Calculated properties

A sheet of ScSbSTe2 in R3m (1 layer) was studied in optB88-vdW, where its cleavage energy E_cl equals 0.54 J/m2.
A (100) film of GeTe (germanium monotelluride) (thickness ≈ 12 Å, Sn substituted for the outermost Ge) was studied in revPBE (remark: doubtful), where its vacuum work function equals 3.51 eV.
SrGe₂ (strontium digermanide) in P3̄m1, #164 was studied in PBE, where its theoretical band gap equals 0.00 eV.
Within PBE, the (110) surface plane of Si₄TiZr in F222, #22 (6.4 Å thick layer) (remark: doubtful: it includes the strain energy of another functional's geometry) is found to have a surface energy of 2.02 J/m2.